DFT results

NbMoPd [P4/nmm, tetragonal] / HSE06 / ΔH_f -0.27 eV atom⁻¹
Cd3Hg3S2Se4 [P3m1, trigonal] / HSE06 / mean atomic volume 28.1 Å3/atom
YScPdAg [Amm2, orthorhombic] / PET-OMat-S (machine-learned potential) / frequency of the lowest Γ-point optical mode (negative values denote imaginary frequencies) 81.23 cm-1
Sr2SiF8 [C2/m, monoclinic] / LDA / computed min. direct gap 6.650 eV
Mg2SnSiN4 [I-42m], at 10 GPa / HSE06 / computed E_g 3.07 eV
HfSn2GeO8 [Cmm2] / DSH / computed min. direct gap 4.922 eV
Ca3Hf2ZrBi6 [C2/m, monoclinic] / PET-OMAD-S (machine-learned potential) / ΔH_f -0.54 eV atom⁻¹
GaAlPN [P3m1, trigonal] / r2SCAN / ρ 3.795 g/cc / avg. NN distance r_NN 2.034 Å / unit cell dimension a 3.513 Å / length of lattice vector c 5.803 Å / mean bond length between the N site and its 4 nearest neighbours 2.052 Å